First-principles data

C18H4Cl4As4S4 (P-1, #2)
functional: DD-RSH-CAM
remark: doubtful: the cells may differ in a second way, such as a distortion that only some of them made, so their differences needn't come from the stated change
computed lowest direct bandgap: 2.447 eV

SrIn5O8 (F-43m)
functional: MACE-MPA-0 (machine-learned potential)
atomic volume: 15.4 Å^3/atom

Sc3Cu2Li (P4/mmm, #123), on the lattice of Sc3Cu2Zn
functional: PET-OMAD-S (machine-learned potential)
modulus of rigidity (Hill average): 32.46 GPa
modulus of elasticity (Hill average): 84.06 GPa
elastic tensor component C11: 105.5 GPa
elastic tensor component C12: 63.06 GPa
elastic tensor component C13: 52.89 GPa
elastic tensor component C33: 77.95 GPa

Ga6AsBi5 (C222)
functional: DFT (PBEsol)
formation energy from the elements: 0.01 eV per atom